Boltzmann equation in PET-MAD, on a structure that the potential relaxed and DFT didn't gives SnAu₂BaTe₄ (C222₁) (temperature: 300) a wave-like tunneling fraction of κL at 300 K from the Boltzmann transport equation with a machine learning potential of 19.36 %, a τ_4ph⁻¹/τ_tot⁻¹ for heat-carrying phonons at T = 300 K (machine-learned potential, Boltzmann equation) of 21.6 %, a Λ at κ_cum/κL = 0.5 (MLP-based phonon BTE, 300 K) of 15.9 nm, a κ_lat (a axis, 300 K, MLIP-BTE) of 0.64 W/(m K), a MLIP-BTE κl ∥ b at 300 K of 0.37 W/(m K) and a c-axis κ_lat at 300 K from Boltzmann transport with a machine-learned force field of 0.33 W/(m K). Boltzmann equation in PET-OMat, on a structure that the potential relaxed and DFT didn't predicts that VMgO₂ (P4/mmm) (temperature: 300) has a wave-like tunneling fraction of κL at 300 K from the Boltzmann transport equation with a machine learning potential of 1.02 %, a τ_4ph⁻¹/τ_tot⁻¹ for heat-carrying phonons at T = 300 K (machine-learned potential, Boltzmann equation) of 12.7 %, a Λ at κ_cum/κL = 0.5 (MLP-based phonon BTE, 300 K) of 28.9 nm, a κ_lat (a axis, 300 K, MLIP-BTE) of 27.31 W/(m K), a MLIP-BTE κl ∥ b at 300 K of 27.31 W/(m K) and a c-axis κ_lat at 300 K from Boltzmann transport with a machine-learned force field of 23.46 W/(m K). Boltzmann equation in PET-MAD, on a structure that the potential relaxed and DFT didn't gives Al₂KCsO₄ (Pbca) (temperature: 300) a wave-like tunneling fraction of κL at 300 K from the Boltzmann transport equation with a machine learning potential of 50.14 %, a τ_4ph⁻¹/τ_tot⁻¹ for heat-carrying phonons at T = 300 K (machine-learned potential, Boltzmann equation) of 11.7 %, a Λ at κ_cum/κL = 0.5 (MLP-based phonon BTE, 300 K) of 1.7 nm, a κ_lat (a axis, 300 K, MLIP-BTE) of 2.07 W/(m K), a MLIP-BTE κl ∥ b at 300 K of 2.16 W/(m K) and a c-axis κ_lat at 300 K from Boltzmann transport with a machine-learned force field of 2.00 W/(m K). Boltzmann equation in PET-MAD, on a structure that the potential relaxed and DFT didn't predicts that Cs6GaSb5 (Pmmn) (temperature: 300) has a wave-like tunneling fraction of κL at 300 K from the Boltzmann transport equation with a machine learning potential of 15.03 %, a τ_4ph⁻¹/τ_tot⁻¹ for heat-carrying phonons at T = 300 K (machine-learned potential, Boltzmann equation) of 11.4 %, a Λ at κ_cum/κL = 0.5 (MLP-based phonon BTE, 300 K) of 13.4 nm, a κ_lat (a axis, 300 K, MLIP-BTE) of 0.69 W/(m K), a MLIP-BTE κl ∥ b at 300 K of 0.22 W/(m K) and a c-axis κ_lat at 300 K from Boltzmann transport with a machine-learned force field of 0.23 W/(m K).